| compound | case | theory | remark | transition level above valence band of β-Ga2O3 (+1/-1) [eV] |
|---|---|---|---|---|
| interstitial H near the interface of amorphous Al2O3 on β-Ga2O3(-201) | host a-Al<sub>2</sub>O<sub>3</sub>, depth from interface 2: 1.2 Å, bonded neighbors: 1 O at q = +1, 1 Ga at q = -1 | TASK | one site in one model; the same calculation in HSE06 missed its lab check | 3.33 |